1. hexagonal Na3Sb (P63/mmc): WC calculated smallest direct gap 0.410 eV [measured: band gap 1.1 eV (hexagonal, Na3As type, n-type)]
2. cubic Ba$_2$ZrGeO$_6$ (Fm$\bar{3}$m): evGW0@r2SCAN calculated smallest direct gap 6.035 eV
3. Ruddlesden-Popper Ba$_2$ZrO$_4$ (I4/mmm), -4.5% biaxial strain in the (001) plane: DFT-HSE06 calculated smallest direct gap 4.888 eV, energy relative to the unstrained cell 59.18 meV/atom, mean in-plane stress, positive in tension -13.82 GPa
4. stannite-type Cu$_2$CdSnTe$_4$, +1.6% uniaxial strain along [001], other dimensions held: revPBE0 calculated smallest direct gap 1.326 eV, energy relative to the unstrained cell 1.450 meV/atom, uniaxial stress, positive in tension 0.930 GPa